ordered TaSi0.5Ge0.5 [Pmm2, No. 25] was studied in BLYP, where its density of states N(E) averaged over approximately E_F ± 0.4 eV equals 0.407 states/eV per atom. the In1 Se1 Te1 Y1(11-20) surface [R3m, No. 160] (8.4 Å slab) was studied in DFT-PBEsol, where its ⟨d_NN⟩ equals 2.862 Å, its film thickness (nucleus to nucleus) equals 6.719 Å and its minimum atomic pair distance r_min equals 2.697 Å. B6 Ta2 V1 [R-3m, No. 166] was studied in DFT-r2SCAN, where its unit-cell parameter a equals 5.294 Å and its cell length c equals 9.727 Å. Within DFT-PBE, the Al1 As3 Ga1 In1(11-20) surface [P3m1, No. 156] (6.2 Å slab) (remark: doubtful: it includes the strain energy of another functional's geometry) is found to have a surface energy of 0.6 J m⁻². Within PBE0@PBE, a sheet of ordered GeS0.5Se0.5 [P21/m, No. 11] (thickness 1 layer) is found to have an E_vac − E_CBM of 2.8 eV. Within HSE06@PBE, a (10-10) film of Al6C3SeS2 (about 10 Å thick ({11-20} on the underlying hexagonal axes)) is found to have an E_vac − E_CBM of 2.9 eV. Within DFT-PBE, CoNiSi4 [R-3m] (remark: doubtful: it includes the strain energy of another functional's geometry) is found to have a ΔE_f of -0.4 eV per atom. Within DFT (LDA), Sn at the Ga position (Sn(Ga)) in ordered In0.5Ga0.5Bi [P-4m2, No. 115] (12.5% Sn substitution) is found to have a unit-cell parameter a of 4.775 Å, a cell length c of 4.750 Å, a mean dopant–neighbour distance over the 8 closest atoms of 3.258 Å and a relative change in volume per atom of 1.124 %. Within DFT-PBE, As1 Nb6 P5 [C2, No. 5] is found to have a unit-cell parameter a of 4.764 Å, a length of lattice vector b of 11.48 Å, a cell length c of 7.519 Å and a β (conventional cell) of 108.2 °. Within DFT-r2SCAN, ordered CdSe0.25S0.75 [P-43m, No. 215] is found to have an atomic volume of 26 Å³/atom. Within PET-OMAD-S (machine-learned potential), the Mo(001) surface (7.9 Å slab) is found to have a surface energy of 3.6 J m⁻². Experiment gives Mo (Im-3m) a mean surface energy of 1.96 J/m² (at melting point). Within PW91, the As2 Ni1(111) surface [Fm-3m, No. 225] (16.7 Å slab) is found to have a work function φ of 4.8 eV. Hf2 N5 Ti2 V1 [I4mm, No. 107] was studied in LAK, where its density of states N(E) averaged over approximately E_F ± 0.4 eV equals 0.460 states/eV per atom. Within DFT-PBE, a (0001) film of Ag3 Au1 (approximately 10 Å thick, with Cu on the outermost Ag sites) is found to have a ⟨d_NN⟩ of 2.708 Å, a thickness t measured between outermost atomic centres of 6.994 Å and a substituent–host nearest-neighbor distance in the film of 2.708 Å. A neutral native N interstitial (N(i)) in δ′-NbN [P63/mmc, No. 194] (supercell size: 36 atoms) was studied in SCAN, where its density of states N(E) averaged over approximately E_F ± 0.4 eV equals 0.179 states/eV per atom. Within DFT-r2SCAN, the (001) surface of IrCoSi2 [P21] (9.2 Å film) is found to have a computed E_gap of 0.0 eV. the body-centered cubic Sr(311) surface (8.0 Å slab) was studied in DFT-PBEsol, where its computed E_gap equals 0.0 eV. In experiments on bulk Sr (phase not stated), the band gap is 0 eV (metallic, no gap). Within DFT-r2SCAN, chlorargyrite (AgCl) is found to have a mean high-frequency relative permittivity of 4.526, an orientationally averaged refractive index in the long-wavelength limit of 2.127 and an extraordinary minus ordinary refractive index of 0.000. When it is measured, the electronic permittivity is 4.01 (NaCl type) and the refractive index is 2.0105 (at 1500 nm, 297.05 K). the ordered Sc0.5Ga0.5N(010) surface [Pmmn, No. 59] (4.5 Å slab) was studied in revTPSS (remark: doubtful: it includes the strain energy of another functional's geometry), where its surface energy equals 1.0 J m⁻². Within PBE0, Te at the Cl position (Te(Cl)) in Cl4 Li2 Zn1 [I41/amd, No. 141] (1 out of 16) (remark: doubtful) is found to have a computed maximum gap around the Fermi energy of 2.442 eV, a total spin magnetic moment of the cell of 1 μ_B and a largest single-site spin moment (m_max) of 0.495 μ_B. Within WC, the Ge1 Hf1 O4(100) surface [Cmmm, No. 65] (6.6 Å slab) is found to have a computed E_g^dir of 1.538 eV. ordered W0.5Mo0.5SSe [Pm, No. 6] was studied in GFN1-xTB (tight binding) (remark: doubtful: it relaxed to a cell whose proportions differ from the given one's by over 8%), where its atomic volume equals 18 Å³/atom. Within PW91, half-Heusler MnCoTe is found to have a density of states N(E) averaged over approximately E_F ± 0.4 eV of 0.438 states/eV per atom, a spin polarization near E_F of 94.36 % and a largest single-site spin moment (m_max) of 3.390 μ_B. Within DFT-PBEsol, the Pb1 Pt1(11-20) surface [P63/mmc, No. 194] (4.3 Å slab) is found to have a computed E_gap of 0.0 eV.